| compound | case | theory | clamped-ion e33 [C/m²] | internal-relaxation part of the piezoelectric stress coefficient e33 [C/m²] | elastic constant C33 without internal-strain relaxation [GPa] |
|---|---|---|---|---|---|
| arsenic-substituted GaN in the wurtzite structure at an anion-site concentration of 4.17% | stress-free, Ga48N46As2 cell, single domain | r2SCAN+rVV10 | -0.85 | 1.64 | 446 |
| polar orthorhombic (Pca21) HfO2 with La on 6.25% of the cation sites and H on 3.12% of the anion sites | stress-free, one quasi-random Hf30La2O62H2 cell, single domain, axis 1 the long one and 3 along the polarization as counted from fluorite | r2SCAN+rVV10 | 0.58 | -2.04 | 432 |